La$_{3}$Si$_{2}$ in P4/mbm by LDA → electronic DOS in a window of about ±0.4 eV centered on the Fermi energy 1.007 states/eV per atom
GaAlPSb in R3m, (11-20) facet, 8.2 Å thick film by PBE → ionization potential (IP) 4.8 eV